Calculated properties

SrZn11 in I41/amd, r2SCAN structure by LAK => ρ₀λ product along a (constant mean free path approximation) 23.3 ×10⁻¹⁶ Ω m², c-axis ρ₀λ figure of merit in the constant-mean-free-path approximation 27.5 ×10⁻¹⁶ Ω m², ρλ product (constant mean free path, from the direction-averaged conductivity) 24.5 ×10⁻¹⁶ Ω m²
Y5Ni2Bi in I4/mcm, r²SCAN geometry by GGA-PBEsol => ρ₀λ product along a (constant mean free path approximation) 27.6 ×10⁻¹⁶ Ω m², c-axis ρ₀λ figure of merit in the constant-mean-free-path approximation 25.1 ×10⁻¹⁶ Ω m², ρλ product (constant mean free path, from the direction-averaged conductivity) 26.7 ×10⁻¹⁶ Ω m²